Simulation summary

| formula | space group | case | lab value | functional | remark | result |
|---|---|---|---|---|---|---|
| InLiAsCl | R3m | I replacing Cl, site fraction 1/7 | - | HSE06@PBE | - | calculated maximum gap around the Fermi energy 1.520 eV; calculated occupied-unoccupied gap 1.520 eV |
| SiO2 | Ima2 | N substituting for O (site 3 of 3), 4.17% N | undoped SiO2 (phase not stated): band gap = 9.0 eV (indirect) | HSE06@PBE | - | calculated maximum gap around the Fermi energy 3.549 eV; calculated occupied-unoccupied gap 2.807 eV; total spin magnetic moment of the cell 1 μB; largest on-site spin moment 0.279 μB |
| Cs₂ClBr | P4/mmm | S replacing Cl, site fraction 1/8 | - | r2SCAN+rVV10 | doubtful: the run may have ended in a false, metastable or unconverged electronic or spin state | calculated maximum gap around the Fermi energy 4.175 eV; calculated occupied-unoccupied gap 0.000 eV |
| SnMgP₂ | I-42d | neutral Sn monovacancy, simulation box of 32 atoms | - | r2SCAN | - | calculated maximum gap around the Fermi energy 0.914 eV; calculated occupied-unoccupied gap 0.000 eV |